r²SCAN+rVV10 run on SrAg2SnSe4 (space group I222) finished: rate of change of the band gap with pressure = -57.9 meV/GPa, calculated hydrostatic deformation potential of the gap (dE_g/dlnV) = 2.19 eV, hydrostatic bulk modulus = 37.8 GPa
r2SCAN run on Sr2Pt4AgGa3 (space group P-4m2) finished: ρλ figure of merit along the worst transport axis = 18.9 ×10⁻¹⁶ Ω m²
r2SCAN run on Cs1 O4 Pd2 Rb1 (space group Amm2, orthorhombic) finished: magnetic polarization J = 0.13 T, spin polarization of the density of states at the Fermi level = -100 %
r²SCAN+rVV10 run on C3H3O3N2Br (space group P2_1/m, monoclinic) finished: Pugh's ratio B/G = 1.86, longitudinal speed of sound = 3.15 km s⁻¹, speed of sound (transverse waves) = 1.77 km s⁻¹, average sound speed v_avg = 1.97 km s⁻¹, Debye temp. = 260 K, κph,min = 0.73 W/(m K)
r²SCAN+rVV10 run on Ag6TcCl12 (space group R-3) finished: number of electrons in occupied 4d states per Ag atom = 9.8, silver 4d band centre (filled states only, Fermi level at zero) = -2.56 eV, number of electrons in occupied 4d states per Tc atom = 5.2, technetium 4d band centre (filled states only, Fermi level at zero) = -3.51 eV, number of electrons in occupied 3p states per Cl atom = 5.5, chlorine 3p band centre (filled states only, Fermi level at zero) = -3.07 eV
r2SCAN run on Fe1 Si2 Y2 (space group C2/m, monoclinic) finished: minimum Fe–Si interatomic distance = 2.38 Å, nearest-neighbour Si–Si distance = 2.49 Å, minimum Y–Si interatomic distance = 2.90 Å
r2SCAN run on Ag1 Ga1 Sc1 Zn1 (space group F-43m, cubic) finished: ⟨V_Bader⟩(Sc) = 11.6 Å^3, ⟨V_Bader⟩(Ag) = 19.9 Å^3, ⟨V_Bader⟩(Zn) = 16.8 Å^3, ⟨V_Bader⟩(Ga) = 19.2 Å^3
r²SCAN+rVV10 run on C19H15N3O (space group P-1, triclinic) finished: average electron effective mass = 3.40 m₀